Calculated properties

When Ba₂H₂O₂ClBr (space group P3m1, No. 156) is calculated with HSE06, the computed minimum direct band gap is 5.847 eV. When CsSrH2F (space group P4/mmm) (at 1.5 GPa) is calculated with HSE06, the computed minimum direct band gap is 3.706 eV. When BaSi4O9 (space group C2) (on the lattice of PbSi4O9) is calculated with PBEsol, the computed minimum direct band gap is 4.845 eV. When Ti2Ni2GeSi (space group R3m) is calculated with PBEsol, the computed minimum direct band gap is 1.050 eV. We ran r2SCAN0 on stannite Cu₂CdGeTe₄ (P = 2 GPa) (remark: doubtful) and found that its computed minimum direct band gap is 1.560 eV. When MgCu₂SiSeTe₃ (space group Cm, No. 8) is calculated with LDA, the computed minimum direct band gap is 0.695 eV. When Rb₂Cu₂TeSe (space group Amm2, No. 38) is calculated with HISS, the computed minimum direct band gap is 2.844 eV. When AlInGa2As3Sb (space group Amm2) (+4.5% biaxial strain in the (001) plane) is calculated with HISS+SOC, the computed minimum direct band gap is 0.407 eV, the energy difference ΔE with respect to the unstrained lattice is 34.00 meV atom⁻¹ and the average in-plane stress (tensile positive) is 4.605 GPa.